Simulation summary

| compound | case | functional | remark | core-level C 1s binding-energy shift (relative to C bonded to 3 H and C in gaseous Hf(NEt2)4) [eV] |
|---|---|---|---|---|
| hydroxylated m-ZrO$_2$(-111) slab with 4.5 bridge-bonded OH per nm² of surface | C atom (in C16H41HfN4; bonded to 3 H and C; one of 8 alike) of reacted Hf(NEt2)4 (turned into C16H41HfN4 (with H from the slab, on O)), coverage 0.56 per nm² | HSE06 ΔSCF on r²SCAN+rVV10 geometries | not checked against measurements; other products may be lower | -0.33 |